First-principles data

At the PET-OMat-S+D3(BJ) (machine-learned potential) level, BiHfKO<sub>6</sub>Sr (No. 216) (biaxial ε<sub>∥</sub> = -1.5%, (111) plane) shows an energy relative to the unstrained cell of 5.074 meV/atom and a mean in-plane stress, positive in tension of -3.819 GPa. According to GGA-PBEsol, Mg2GeO4 (Fd-3m) (+2% biaxial strain in the (110) plane) has an energy relative to the unstrained cell of 8.069 meV/atom and a mean in-plane stress, positive in tension of 6.659 GPa. According to PET-OMat-S (machine-learned potential), CaMg<sub>14</sub>Nb (No. 187) (biaxially strained by +1.6% in the (0001) plane, cell otherwise fixed) has an energy relative to the unstrained cell of 3.317 meV/atom and a mean in-plane stress, positive in tension of 1.380 GPa. According to PET-MAD-S 1.6 (machine-learned potential), InGaAlSb3 (Imm2) (+0.5% uniaxial strain along [001]) has an energy relative to the unstrained cell of 0.102 meV/atom and a uniaxial stress, positive in tension of 0.214 GPa. At the rigid-ion Morse (force field) level, MgZnO2 (P4/mmm) (+2% uniaxial strain along [100], other dimensions held) shows an energy relative to the unstrained cell of 3.572 meV/atom and a uniaxial stress, positive in tension of 6.010 GPa. At the bond-order (force field) level, Cd<sub>6</sub>Se<sub>5</sub>Te (No. 8) (biaxial ε<sub>∥</sub> = +1.6%, (100) plane) shows an energy relative to the unstrained cell of 3.389 meV/atom and a mean in-plane stress, positive in tension of 1.185 GPa. According to GGA-PBE, cubic double perovskite Ba<sub>2</sub>BiO<sub>6</sub>Ta (+1% [111] uniaxial strain) has an energy relative to the unstrained cell of 0.473 meV/atom and a uniaxial stress, positive in tension of 0.877 GPa. According to revPBE, gahnite (zinc aluminate) (biaxial ε<sub>∥</sub> = -1.5%, (001) plane) has an energy relative to the unstrained cell of 3.567 meV/atom and a mean in-plane stress, positive in tension of -3.823 GPa. According to r2SCAN+rVV10, PbBr<sub>2</sub> (lead bromide) (No. 62) (+1% [100] uniaxial strain) has an energy relative to the unstrained cell of 0.169 meV/atom and a uniaxial stress, positive in tension of 0.212 GPa. At the GGA-PBEsol level, Si2GeO6 (C222) (-3% biaxial strain in the (100) plane) shows an energy relative to the unstrained cell of 13.56 meV/atom and a mean in-plane stress, positive in tension of -4.687 GPa. At the rigid-ion Morse (force field) level, GeO<sub>8</sub>Si<sub>2</sub>Sn (No. 71) (+1% [100] uniaxial strain) shows an energy relative to the unstrained cell of 1.015 meV/atom and a uniaxial stress, positive in tension of 3.388 GPa. At the EAM (force field) level, CoFeNi (No. 38) (biaxial ε<sub>∥</sub> = +3%, (001) plane) (remark: doubtful) shows an energy relative to the unstrained cell of 10.72 meV/atom and a mean in-plane stress, positive in tension of 1.528 GPa. At the PET-OMAD-S (machine-learned potential) level, Cd<sub>2</sub>MgTe<sub>4</sub>Zn (No. 8) (biaxial ε<sub>∥</sub> = +1%, (001) plane) shows an energy relative to the unstrained cell of 1.050 meV/atom and a mean in-plane stress, positive in tension of 0.516 GPa. At the MACE-MPA-0 (machine-learned potential) level, spinel MnO<sub>4</sub>Rh<sub>2</sub> ([001]–[110] shear strain: +6.75%) shows an energy relative to the unstrained cell of 8.359 meV/atom and a shear stress of 3.313 GPa. According to CHGNet 0.3.0 (machine-learned potential), C<sub>3</sub>NTi<sub>4</sub> (No. 166) (biaxial ε<sub>∥</sub> = +1.2%, (0001) plane) has an energy relative to the unstrained cell of 3.254 meV/atom and a mean in-plane stress, positive in tension of 4.168 GPa. According to GGA-PBEsol, In<sub>2</sub>Sb<sub>2</sub>Se<sub>3</sub>Te<sub>3</sub> (No. 44) (-1% [001] uniaxial strain) has an energy relative to the unstrained cell of 0.302 meV/atom and a uniaxial stress, positive in tension of -0.398 GPa. At the PET-OMAD-S+D3(BJ) (machine-learned potential) level, Cd<sub>5</sub>Hg<sub>2</sub>SeTe<sub>6</sub> (No. 44) (biaxial ε<sub>∥</sub> = +3%, (001) plane) shows an energy relative to the unstrained cell of 5.414 meV/atom and a mean in-plane stress, positive in tension of 0.892 GPa. At the GGA-PBEsol level, a sheet of Ge<sub>2</sub>SSe (under an in-plane biaxial strain of +1.5%) shows an energy relative to the unstrained cell of 3.020 meV/atom and a mean in-plane stress, positive in tension of 0.949 N/m. At the RPBE+D3 level, griceite (lithium fluoride) (biaxial ε<sub>∥</sub> = -0.5%, (001) plane) shows an energy relative to the unstrained cell of 0.326 meV/atom and a mean in-plane stress, positive in tension of -0.546 GPa. At the GGA-PBE level, Co<sub>4</sub>GeSi<sub>3</sub> (No. 146) (biaxial ε<sub>∥</sub> = -0.5%, (0001) plane) shows an energy relative to the unstrained cell of 0.734 meV/atom and a mean in-plane stress, positive in tension of -1.904 GPa. According to MACE-MPA-0 (machine-learned potential), HfS<sub>8</sub>Ti<sub>2</sub>Zr (No. 35) (biaxial ε<sub>∥</sub> = -1%, (001) plane) has an energy relative to the unstrained cell of 1.820 meV/atom and a mean in-plane stress, positive in tension of -1.383 GPa. According to MACE-MPA-0 (machine-learned potential), orthorhombic tridymite (silica) (No. 20) (biaxial ε<sub>∥</sub> = -1%, (001) plane) has an energy relative to the unstrained cell of 0.578 meV/atom and a mean in-plane stress, positive in tension of -0.632 GPa. According to GGA-PBE, Ba2SrTi3O9 (Pmm2) (-1% uniaxial strain along [100]) has an energy relative to the unstrained cell of 0.769 meV/atom and a uniaxial stress, positive in tension of -1.878 GPa. According to MEAM (force field), 24R-silicon carbide ([0001]–[1-100] shear strain: +3.6%) has an energy relative to the unstrained cell of 4.831 meV/atom and a shear stress of 4.196 GPa. According to rigid-ion Morse (force field), ZrO2 (P42/nmc) (+1.2% biaxial strain in the (001) plane) (remark: doubtful) has an energy relative to the unstrained cell of 7.216 meV/atom and a mean in-plane stress, positive in tension of 8.563 GPa. According to GGA-PBEsol, H<sub>4</sub>K<sub>4</sub>NiPt (No. 123) (-3% strain along [110], no Poisson relaxation) has an energy relative to the unstrained cell of 2.856 meV/atom and a uniaxial stress, positive in tension of -1.509 GPa. At the GGA-PBE level, AsIn<sub>3</sub>NP (No. 156) (biaxial ε<sub>∥</sub> = +4.5%, (0001) plane) (remark: doubtful) shows an energy relative to the unstrained cell of 31.17 meV/atom. According to GGA-PBEsol, a sheet of AsBrW (under an in-plane biaxial strain of +0.5%) has an energy relative to the unstrained cell of 0.517 meV/atom and a mean in-plane stress, positive in tension of 0.603 N/m. According to PET-MAD-S 1.6 (machine-learned potential), B<sub>4</sub>V<sub>3</sub> (No. 71) (biaxial ε<sub>∥</sub> = +2%, (010) plane) has an energy relative to the unstrained cell of 12.64 meV/atom and a mean in-plane stress, positive in tension of 11.72 GPa. According to SevenNet-l3i5+D3(BJ) (machine-learned potential), MoS<sub>3</sub>SeW (No. 156) (biaxial ε<sub>∥</sub> = -0.5%, (0001) plane) has an energy relative to the unstrained cell of 0.713 meV/atom and a mean in-plane stress, positive in tension of -1.280 GPa. At the MACE-MPA-0 (machine-learned potential) level, In2GaAlO6 (indium gallium aluminum oxide) (R3) (+2.4% [1-100] uniaxial strain, lateral dimensions fixed) shows an energy relative to the unstrained cell of 6.040 meV/atom and a uniaxial stress, positive in tension of 7.140 GPa. According to MACE-MPA-0 (machine-learned potential), NbO<sub>6</sub>Pb<sub>2</sub>Sc (No. 25) (biaxially strained by -3% in the (010) plane, cell otherwise fixed) has an energy relative to the unstrained cell of 20.72 meV/atom and a mean in-plane stress, positive in tension of -8.412 GPa.